First-principles data

Q: What does PW91 give for a two-dimensional (2D) nanosheet of MnPSe3 (remark: not the ground state)?
A: The average DOS within approximately ±0.4 eV of the Fermi level is 0.211 states/eV per atom, the spin polarization ratio near the Fermi energy is 22.23 % and the largest single-site spin moment (m_max) is 4.171 μB.

Q: What does GGA-PBEsol give for the rhombohedral ordered W0.8Mo0.2(0001) surface [No. 166] (13.6 Å film)?
A: The work function Φ is 4.30 eV.

Task: estimate the GGA-PBEsol result for the 4H-SiC(10-10) surface (10.7 Å film, hydrogen-capped).
Answer: E_surf with the bulk solid and H2 molecules as reference states -0.005 J/m^2

Experimentally, SrTiO3 (Pm-3m) has an electron mass of 1.3 m_e (density-of-states, degenerate n-type, Schottky barrier tunnelling).
Task: estimate the r²SCAN result for cubic SrTiO3 [Pm-3m].
Answer: effective mass of electrons 0.60 m0